Calculated properties

With PBEsol, we obtain for Ba2SbGeAs (space group P2_1/m) (using the Ba2SbSnAs cell parameters) (remark: doubtful) an electronic DOS in a window of about ±0.2 eV centered on the Fermi energy of 0.127 states/eV per atom.
Calculations on IrAlCl6 (space group C2/m) with r2SCAN+rVV10 yield a ΔH_f of -1.30 eV/atom.